DFT results

| formula | system | theory | remark | ΔE<sub>seg</sub> (bulk Cu substitutional reference, negative = exothermic segregation) [eV] |
|---|---|---|---|---|
| Se solute at the Σ5(210)[001] STGB in fcc Cu | solute replacing Cu at 1.1 Å from the GB plane, coverage of 1 atom per 0.86 nm² | DFT-r2SCAN | this method missed its lab check | -0.95 |